DFT results

crystal  space group  case  method  theoretical band gap [eV]
Y3Pd2 (100) surface  P4/mbm, No. 127  11.5 Å thick  HISS  0.00
Y3PtAl3Ge2 (10-10) surface  P-62m, No. 189  18.0 Å thick  HISS+SOC  0.00
L12 NbCo3  Pm-3m  -  HSE06 hybrid DFT  0.00
Rb2FeH4  I4/mmm, No. 139  -  r²SCAN+rVV10  0.00